{"formula": "gaseous CF4", "case": "name: carbon tetrafluoride", "xc": "binary-encounter-Bethe (BEB) theory on Hartree-Fock orbitals with an ωB97M-V threshold", "remark": "not checked against measurements; its ionization threshold is unsure", "peak position of the electron-impact ionization cross section [eV]": 129}
{"formula": "gaseous SF2", "case": "name: sulfur difluoride", "xc": "binary-encounter-Bethe (BEB) theory on Hartree-Fock orbitals with an ωB97M-V threshold", "remark": "not checked against measurements", "peak position of the electron-impact ionization cross section [eV]": 98}